{"compound": "Ti7Ga5", "space_group": "P4/mmm, tetragonal", "method": "DFT-r2SCAN", "total magnetic moment per atom [μB/atom]": 0.00}
{"compound": "Tl5Mo6Te8", "space_group": "Pm, monoclinic", "method": "DFT-r2SCAN", "total magnetic moment per atom [μB/atom]": 0.00}
{"compound": "KPdF3", "space_group": "I4/mcm, tetragonal", "method": "DFT-r2SCAN", "total magnetic moment per atom [μB/atom]": 0.00}
{"compound": "BaCuScTe3", "space_group": "Cmcm, orthorhombic", "method": "DFT-r2SCAN", "total magnetic moment per atom [μB/atom]": 0.00}
{"compound": "MoFe2 Laves phase", "space_group": "P63/mmc", "method": "DFT-r2SCAN", "total magnetic moment per atom [μB/atom]": 1.79}
{"compound": "V3ReB4", "space_group": "Cm, monoclinic", "method": "DFT-PBE", "total magnetic moment per atom [μB/atom]": 0.00}
{"compound": "half-Heusler TmNiSb", "method": "DFT-PBE", "remark": "4f moments left out", "total magnetic moment per atom [μB/atom]": 0.00}
{"compound": "BaReO3Cl3", "space_group": "Pmn2_1, orthorhombic", "method": "r2SCAN+rVV10", "total magnetic moment per atom [μB/atom]": 0.00}
{"compound": "Ho2O2Se", "space_group": "P-3m1", "method": "DFT-PBE", "remark": "4f moments left out", "total magnetic moment per atom [μB/atom]": 0.00}
{"compound": "ScNbGe", "space_group": "I4/mmm, tetragonal", "method": "DFT-r2SCAN", "total magnetic moment per atom [μB/atom]": 0.00}
{"compound": "vanadyl arsenate", "space_group": "P1, triclinic", "method": "r2SCAN+U", "total magnetic moment per atom [μB/atom]": 0.00}
{"compound": "Hf9Os7Hg2Bi2", "space_group": "P4mm, tetragonal", "method": "r2SCAN+rVV10", "total magnetic moment per atom [μB/atom]": 0.00}
{"compound": "ThCoSi", "space_group": "Cmcm", "method": "DFT-PBE", "total magnetic moment per atom [μB/atom]": 0.00}
{"compound": "MnReO4", "space_group": "P-1", "method": "r2SCAN+U", "total magnetic moment per atom [μB/atom]": 0.00}
{"compound": "WOsIr", "space_group": "Pnma", "method": "DFT-PBE", "total magnetic moment per atom [μB/atom]": 0.00}
{"compound": "Sc2Fe3Al", "space_group": "P63/mmc", "method": "DFT-r2SCAN", "total magnetic moment per atom [μB/atom]": 0.00}